low quartz (silicon dioxide), Ge-on-Si substitution complexed with a C-on-O substitution, charge -1, spin 1/2, about C1 symmetry, nucleus: O with 2 Si at 1.60 to 1.65 Å, 2.81 Å from the atom with the most spin by r2SCAN on HSE06 geometries -> e²qQ/h for ¹⁷O -4.78 MHz, net spin within the atom's Voronoi cell 0.032 electrons